Q: What does r2SCAN+rVV10 give for the C11b MoSi2(110) / one sheet of graphene / C11b MoSi2(110) junction (listed from the bottom up, matched at 4:13:4 surface cells, strained by up to 1.1%, each crystal's close-packed rows turned from the last one's by 16° then 16°, taking the sheet's zigzag rows) (remark: an idealized interface)?
A: The interlayer spacing (between the lower MoSi2 and the graphene) is 3.30 Å, the shortest Si-C distance (between the lower MoSi2 and the graphene) is 3.30 Å and the shortest Mo-C distance (between the lower MoSi2 and the graphene) is 3.28 Å.

Q: What does r²SCAN give for the O atom (of those within 4 Å) whose 1s level changes most at an O vacancy holding one H (charge -1; with two electrons trapped on metals) in amorphous Ga2O3 (remark: such values missed their lab check; a learned potential made the glass; some sites include a lasting rearrangement of the glass; most sites are probably less stable than at charge +1)?
A: The unsigned ¹⁷O QCC (C_Q), avg. of 12 sites is 5.11 MHz, the smallest magnitude of C_Q = e²qQ/h for ¹⁷O among 12 sites is 2.99 MHz, the upper end of the range of ¹⁷O C_Q magnitudes across 12 sites is 7.38 MHz and the 1σ spread in the magnitude of C_Q(¹⁷O) across 12 sites is 1.13 MHz.

Q: What does r2SCAN on HSE06 geometries give for a Fe-on-Si substitution (Fe_Si) in 4H-SiC (space group P63mc, No. 186) (4H polytype, charge +1, spin 3/2, on the hexagonal site of Si, about C3v symmetry, nucleus: Fe with 4 C at 1.94 to 1.95 Å, part of the defect and with the most spin) (remark: the ground state is unsure)?
A: The Voronoi spin population of the atom is 2.913 electrons.

Task: estimate the DD-PBE0 on HSE06 geometries result for a Ti-on-In substitution neighboring a native O interstitial (Ti_In–O_i) in bixbyite In2O3 (space group Ia-3, No. 206) (charge 0, spin 1/2, on the In site with 6 O at a mean 2.19 Å, about C1 symmetry, nucleus: O with 1 Ti at 1.85 Å, 1 O at 2.04 Å and 1 In at 2.15 Å, part of the defect and with the most spin) (remark: this charge is never the stable one).
Answer: isotropic ¹⁷O hyperfine constant A_iso -47.9 MHz, electron–nuclear dipolar coupling constant T for ¹⁷O (A∥ = A_iso + 2T) -85.7 MHz, ¹⁷O quadrupole coupling constant -7.40 MHz and Voronoi spin population of the atom 0.536 electrons